Simulation summary

1. monoclinic Pt1 S6 V2 (space group C2/m, monoclinic), free-standing 2D crystal, 1 layer thick: rVV10 energy of cleavage 0.5 J/m^2
2. tetragonal Bi1 Ti1 (space group P4/nmm, tetragonal), free-standing 2D crystal, 1 layer thick: SCAN+rVV10 energy of cleavage 0.5 J/m^2
3. monoclinic ordered Hf0.6Ti0.4S2 (space group C2/m, monoclinic), free-standing 2D crystal, 1 layer thick: r2SCAN+D3(BJ) energy of cleavage 0.4 J/m^2
4. monoclinic I2 S2 Zr1 (space group C2/m, monoclinic), free-standing 2D crystal, 2-layer slab: MACE-MPA-0+D3(BJ) (machine-learned potential) energy of cleavage 0.3 J/m^2
5. tetragonal Al1 Ni5 Se2 (space group I4/mmm, tetragonal), free-standing 2D crystal, 2-layer slab: rVV10 energy of cleavage 0.5 J/m^2
6. orthorhombic Ba1 S1 Se1 (space group Cmcm, orthorhombic), free-standing 2D crystal, 3-layer slab: rVV10 energy of cleavage 0.5 J/m^2
7. YHBrI (space group R3m), sheet, 2 layers: r2SCAN+D3(BJ) energy of cleavage 0.2 J/m^2
8. rhombohedral Se2 V1 (space group R3m, rhombohedral), free-standing 2D crystal, 1 layer thick: rVV10 energy of cleavage 0.4 J/m^2